DFT results

[r²SCAN+rVV10] EtCOOH adsorbed on α-cristobalite SiO2(101) with 4.9 single silanols per nm², adsorbed as the whole molecule, 0.61 per square nanometre: shortest O-H···O hydrogen bond length, from surface H to acceptor O = 1.70 Å, largest change in C–O bond distance upon adsorption = -0.038 Å, largest change in O–H bond distance upon adsorption = 0.022 Å